DFT results

With r2SCAN, we obtain for Rh2CoAs (I4/mmm) a computed band-gap energy of 0.0 eV.

With HSE06, we obtain for SnPTe3 (P21/m) a computed band-gap energy of 0.0 eV.

Calculations on tetragonal ordered In$_{0.2}$Al$_{0.8}$P$_{0.2}$Sb$_{0.8}$ (I-4, #82) with TASK yield a computed band-gap energy of 2.0 eV.

With QSGW, we obtain for KMg4PAs2 (P4/mmm) (at 3 GPa) a computed band-gap energy of 1.8 eV.

With PBEsol, we obtain for rhombohedral Cd$_{7}$SSe$_{4}$Te$_{2}$ (R-3m, #166) a computed band-gap energy of 0.0 eV.

With HSE06, we obtain for orthorhombic ordered Ga$_{0.5}$Al$_{0.5}$P$_{0.5}$As$_{0.5}$ (Pmm2, #25) (-3% biaxial strain parallel to (001), zero out-of-plane strain) a computed band-gap energy of 1.6 eV.

With TASK, we obtain for orthorhombic MnAlSi (Pnma, #62) a computed band-gap energy of 0.9 eV.

Calculations on monoclinic CaCoS$_{2}$O$_{8}$ (C2/m, #12) (uniaxially strained by +0.5% along [100]) with evGW@r2SCAN yield a computed band-gap energy of 8.0 eV.

Calculations on orthorhombic CuHg$_{2}$AlTe$_{4}$ (Pmn2$_{1}$, #31) with PBEsol0 yield a computed band-gap energy of 1.5 eV.

With HSE06, we obtain for BaLaPSe (R3m) a computed band-gap energy of 1.5 eV.

With PBEsol+SOC, we obtain for hexagonal NaMg$_{5}$ (P6/mmm, #191) a computed band-gap energy of 0.0 eV.

With HISS, we obtain for tetragonal YFe$_{2}$C$_{2}$ (I4/mmm, #139) a computed band-gap energy of 0.0 eV.